First-principles data

With transition-state theory on ωB97M-V//r2SCAN+rVV10, we obtain for the reaction [C5H9O2]* + Ru(tmm)(CO)3 → [C5H9O2]Ru(tmm)(CO)2* + CO (Ru(tmm)(CO)3 = tricarbonyl(trimethylenemethane)ruthenium) at a full inhibitor layer of pivalic acid (bound by tBuCOOH + OH* → C5H9O2* + H2O; 0.7 per nm²) on methylated amorphous SiO$_2$ with 2.8 × 10¹⁴ Si-CH$_3$/cm² and 1.4 × 10¹⁴ OH/cm² (SiOCH model) (at a gas pressure of 10 Pa, in a 1.45 nm² simulation cell) (remark: not checked against measurements; an unconfirmed saddle; one patch of a glass that a learned potential made; the slab may have a lower form; with estimated vibrations) a log10 of the net rate per site in s⁻¹ at 150 °C, ignoring competing reactions of -16.9, a log10 of the net rate per site in s⁻¹ at 250 °C, ignoring competing reactions of -13.8 and a log10 of the net rate per site in s⁻¹ at 350 °C, ignoring competing reactions of -11.6.